We ran RPBE on r²SCAN geometries on germanium impurity atoms dissolved in ruthenium monosilicide (No. 221) (chemical-potential range limited by precipitation of the pure elements or by vacancies forming spontaneously, without other compounds as competing phases) (remark: the same calculation in r2SCAN missed its lab check) and found that its equilibrium activation energy of diffusion by Si vacancies, from its most stable site (Ru-rich) is 1.71 eV and its equilibrium activation energy of diffusion by Si vacancies, from its most stable site (Si-rich) is 2.18 eV.
We ran optB86b-vdW on r²SCAN geometries on tin impurity atoms dissolved in zirconium disilicide (No. 63) (chemical-potential range limited by precipitation of the pure elements or by vacancies forming spontaneously, without other compounds as competing phases) (remark: the same calculation in r2SCAN missed its lab check) and found that its equilibrium activation energy of diffusion by Si vacancies, from its most stable site (Zr-rich) is 0.86 eV and its equilibrium activation energy of diffusion by Si vacancies, from its most stable site (Si-rich) is 1.87 eV.
We ran RPBE on r²SCAN geometries on platinum impurity atoms dissolved in niobium disilicide (No. 180) (chemical-potential range limited by precipitation of the pure elements or by vacancies forming spontaneously, without other compounds as competing phases) (remark: the same calculation in r2SCAN missed its lab check) and found that its equilibrium activation energy of diffusion by Si vacancies, from its most stable site (Nb-rich) is 2.03 eV and its equilibrium activation energy of diffusion by Si vacancies, from its most stable site (Si-rich) is 3.46 eV.
We ran RPBE on r²SCAN geometries on gallium impurity atoms dissolved in tungsten disilicide (No. 139) (chemical-potential range limited by precipitation of the pure elements or by vacancies forming spontaneously, without other compounds as competing phases) (remark: the same calculation in r2SCAN missed its lab check; may not be converged with the cell's size; this route is in doubt) and found that its equilibrium activation energy of diffusion by Si vacancies, from its most stable site (W-rich) is 2.12 eV and its equilibrium activation energy of diffusion by Si vacancies, from its most stable site (Si-rich) is 2.57 eV.